| formula | symmetry | case | theory | remark | defect formation energy [eV] |
|---|---|---|---|---|---|
| Pb3SSe2 | P21/m | neutral Se vacancy (site 1 of 2), 24-atom cell, from the pure elements | SevenNet-l3i5 (machine-learned potential) | - | 1.92 |
| V5Ru6Si | Cmmm | neutral V vacancy (next to 8 Ru), 36-atom cell, from the pure elements | OFR2 | doubtful: it includes the strain energy of another functional's geometry | 1.48 |
| InAl₂As₃ | P1 | neutral V_In (site 2 of 2), 24-atom supercell, referenced to the pure elements | PET-OMat-S+D3(BJ) (machine-learned potential) | - | 3.12 |
| Cd₂Zn₃S₂Se₃ | Imm2 | neutral Znᵢ, 30-atom supercell, referenced to the pure elements | r2SCAN+D3(BJ)-ATM+SOC | doubtful: it includes the strain energy of another functional's geometry | 2.53 |